DFT results

[ωB97M-V/C-PCM//B3LYP-D4] Si–O bond cleavage in Si(OSiH3)2(OH)-OSiH3 (a cluster model of SiO2) by OH⁻ in aqueous solution, 3 further explicit waters, etchant at 1 mol/L, associative path (remark: this method missed its lab check): free energy of the pre-reaction complex with respect to the isolated reactants at 25 °C = -23.1 kJ/mol, relative Gibbs free energy of TS1 (Si-O bond forming and 2 H transfers, 25 °C, separated reactants set to zero) = 40.8 kJ/mol, free energy of the adduct intermediate relative to the isolated reactants at 25 °C = -7.4 kJ/mol, ΔG_TS2 relative to the free reactants (Si-O breaking, T = 25 °C) = 22.4 kJ/mol, G_rel of the product complex (25 °C, reference: infinitely separated reactants) = -17.0 kJ/mol
[RPBE//rev-vdW-DF2] the reaction Al(CH3)F2* → Al(CH3)F* + F* on Mo(321) (remark: this method puts whole depositions too far uphill): energy change of the surface reaction, each species adsorbed on its own = -0.29 eV